[AM05] Mn3CuPtNi7 (space group Pmmm, no. 47): magnetic moment = 1.11 μB/atom
[GFN1-xTB (tight binding)] Si2C3 (space group Imma) (remark: doubtful: the k-mesh, or the interpolation on it, may be too coarse): density of states within about 0.2 eV of the Fermi level = 0.211 states/eV per atom
[r²SCAN] In2NAs (space group P3m1, no. 156): density of states within about 0.2 eV of the Fermi level = 0.228 states/eV per atom
[HSE] Rb2In2As2O (space group C2/m, no. 12): formation energy = -0.82 eV/atom